A (0001)-oriented surface of Ti6Sn2O in No. 164 (4.7 Å slab) was studied in DFT (r2SCAN), where its density of electronic states g(E) within roughly 0.2 eV on either side of the Fermi level equals 1.124 states/eV per atom.
A Si dopant on a C site (site 1 of 2) in Hf4NbC2N3 in No. 8 (site fraction 1/6) was studied in DFT (r2SCAN) (remark: doubtful: two programs disagree under PBEsol), where its substitution energy E_sub equals 4.25 eV.
The neutral Pt vacancy in Pt2Pd7 in No. 162 (supercell size: 27 atoms, chemical potential limit: Pd-rich) was studied in hybrid DFT (HSE06) (remark: doubtful: it includes the strain energy of another functional's geometry), where its defect formation energy equals 1.26 eV.
A (100)-oriented surface of Ta3WMo in No. 12 (13.1 Å slab) was studied in DFT-PBEsol, where its density of electronic states g(E) within roughly 0.2 eV on either side of the Fermi level equals 0.926 states/eV per atom.
Within PET-OMAD-S (machine-learned potential), Si5Ge3C2 in No. 8 is found to have a formation energy per atom of 0.21 eV/atom.
Within GAM, β-MoGe2 in No. 139 is found to have a density of electronic states g(E) within roughly 0.4 eV on either side of the Fermi level of 0.222 states/eV per atom.
A (100)-oriented surface of ThCuPO in No. 129 (11.6 Å slab) was studied in DFT-PBEsol, where its density of electronic states g(E) within roughly 0.2 eV on either side of the Fermi level equals 0.088 states/eV per atom.
A (001)-oriented surface of bcc Ta (8.2 Å slab) was studied in HSEsol, where its work function equals 3.80 eV. As measured, it has a work function of 4.15 eV (single crystal, (001) face).
Within rVV10, a (010)-oriented surface of Na2US3 in No. 12 (17.8 Å slab) is found to have a work function of 3.93 eV.
Within DFT (r2SCAN), Mg4Cd8Hg4AsTe15 in No. 1 is found to have an a-axis lattice constant of 9.194 angstrom, a length of lattice vector b of 9.199 angstrom and a length of lattice vector c of 14.56 angstrom.
Within r2SCAN+SOC, a (11-20)-oriented surface of Y2SnC in No. 194 (9.0 Å slab) is found to have a density of electronic states g(E) within roughly 0.2 eV on either side of the Fermi level of 0.326 states/eV per atom.
A neutral B-on-Ga antisite (site 1 of 2) in GaBP2 in No. 156 (32-atom cell, μi = μi(pure element)) was studied in DFT (r2SCAN), where its defect formation energy equals 0.03 eV.
Sc3Cu2Al in No. 123 was studied in DFT (r2SCAN), where its a-axis lattice constant equals 3.261 angstrom and its length of lattice vector c equals 10.04 angstrom.
The neutral O vacancy (site 2 of 4) in ScCu4Ga3O8 in No. 10 (supercell size: 32 atoms) was studied in B3PW91, where its calculated largest Eg near the Fermi energy equals 2.977 eV and its calculated occupied-unoccupied gap equals 2.977 eV.
Within hybrid DFT (HSE06), a (100) film of Ba2MgF6 (about 8 Å thick (on the ordered crystal's own axes), with H for the outermost F) is found to have a calculated energy gap of 4.28 eV.
Within DFT-PBEsol, a neutral Au-on-Ni antisite (next to 1 Au, 7 In and 3 Ni) in PdNiAuIn2 in No. 156 (supercell size: 30 atoms) is found to have a density of electronic states g(E) within roughly 0.4 eV on either side of the Fermi level of 0.441 states/eV per atom.
Within HSEsol+SOC, La2Os4GaCu3C2 in No. 107 (remark: doubtful: it includes the strain energy of another functional's geometry) is found to have an excess enthalpy over a mechanical mixture of P4/mmm LaOs2Ga2C and P4/mmm LaOs2Cu2C of -41.81 meV/atom.
A neutral Ga-on-Cu antisite in TaRhCuGa in No. 216 (supercell size: 32 atoms) was studied in hybrid DFT (HSE06), where its calculated occupied-unoccupied gap equals 0.000 eV.
A (110)-oriented surface of MgAuSb in No. 216 (6.8 Å slab) was studied in SevenNet-l3i5 (machine-learned potential), where its γ_surf equals 0.41 J m-2.
stannite-type Cu2CdSnS4 was studied in rev-vdW-DF2, where its calculated largest Eg near the Fermi energy equals 0.436 eV and its calculated occupied-unoccupied gap equals 0.016 eV. When it is measured, the band gap is 1.29 eV (stannite, direct).
Ni6Ge2Si in No. 189 was studied in MACE-MPA-0 (machine-learned potential), where its formation energy per atom equals -0.40 eV/atom.
Within hybrid DFT (HSE06), the neutral Y vacancy in Y2IrRh3Ge4 in No. 115 (30-atom cell, μi = μi(pure element)) (remark: doubtful: it includes the strain energy of another functional's geometry) is found to have a defect formation energy of 4.27 eV.
UPtGa in No. 189 was studied in DFT-PBEsol, where its magnetization M equals 0.68 μ_B/atom. When it is measured, the saturation moment per atom is 0.4 μB (Fe2P type, polycrystal, 4.2 K, spontaneous moment).
L12 TiIr3 in No. 221 was studied in vdW-DF-cx, where its density of electronic states g(E) within roughly 0.4 eV on either side of the Fermi level equals 0.723 states/eV per atom.
Within r2SCAN-L, a (100)-oriented surface of MgZr2In in No. 139 (10.9 Å slab) is found to have a work function of 3.79 eV.
Sn substituting for Ti in Hf5TiN6 in P-6m2 (1 in 4) was studied in r2SCAN+SOC, where its density of electronic states g(E) within roughly 0.4 eV on either side of the Fermi level equals 0.263 states/eV per atom.
The (11-20) surface of IrRhZn4Si2 in P-6m2 (10.1 Å film) was studied in r2SCAN+SOC (remark: doubtful: it includes the strain energy of another functional's geometry), where its γ_surf equals 1.60 J m-2.
Within PET-OMat-S (machine-learned potential), a Ti dopant on an In site in InGaAl2P4 in No. 38 (site fraction 1/4) is found to have a substitution energy E_sub of -0.27 eV.
Within r2SCAN+D3(BJ)-ATM+SOC, a (010)-oriented surface of Lu2S2Te in No. 71 (5.2 Å slab) is found to have an ionisation energy of 5.86 eV.
Ga substituting for Al (site 2 of 2) in V12Al3Ge in Pmmm (1 in 6) was studied in HSE12s, where its density of electronic states g(E) within roughly 0.4 eV on either side of the Fermi level equals 0.787 states/eV per atom.
Within BEEF-vdW, LaCu2O4 in No. 88 is found to have a density of electronic states g(E) within roughly 0.4 eV on either side of the Fermi level of 0.362 states/eV per atom, a degree of spin polarisation around EF of 16.58 % and a maximum local spin moment of 0.262 μ_B.
CoCu2Al3 in No. 156 was studied in DFT-PBEsol, where its elastic stiffness constant C13 equals 75.08 GPa, its elastic stiffness constant C33 equals 275.9 GPa, its elastic stiffness constant C44 equals 55.12 GPa, its maximum local spin moment equals 0.556 μ_B, its Poisson's ratio from the Hill-averaged bulk and shear moduli equals 0.305 and its longitudinal wave speed cL in a polycrystal equals 6.015 km/s.